Computed values

Q: What does r²SCAN+rVV10 give for the band of the bend of CH bonded to two C and Hf (mixed with the Si-O stretch of OH bonded to Si; the 5th highest in wavenumber of 6 such; 5 modes per cell) at the reacting site after the step O-H* + HfCp2Cl2 → O-Hf(C5H5)2Cl* + HCl on hydroxylated α-cristobalite SiO$_{2}$(101) (single silanols, 4.9 OH/nm²) (1.6 nm² per periodic cell) (remark: the product may have lower forms)?
A: The contribution of the assigned motion to the band is 60 %.

Task: estimate the r²SCAN+rVV10 result for the band of the bend of NH bonded to two Si (mixed with the rock of CH3 bonded to N; 2 modes per cell) at the reacting site after the step N-H* + Hf(NMe2)4 → N-Hf(NMe2)3* + HNMe2 on β-Si$_{3}$N$_{4}$(10$\bar{1}$0) with NH$_{2}$ and NH coverages of 4.5 and 4.5 nm⁻² (1.3 nm² per periodic cell) (remark: the product may have lower forms).
Answer: contribution of the assigned motion to the band 57 %

Q: What does r²SCAN+rVV10 give for the band of the skeletal bend at C bonded to two C and N (mixed with the bend of CH bonded to two C; the highest in wavenumber of 3 such; one mode per cell) at the reacting site after the step OH* + aniline → NHPh* + H2O on hydroxylated monoclinic HfO2(-111), with 2.3 terminal OH and 2.3 bridging OH per nm² (1.3 nm² cell) (remark: the product may have lower forms)?
A: The contribution of the assigned motion to the band is 50 %.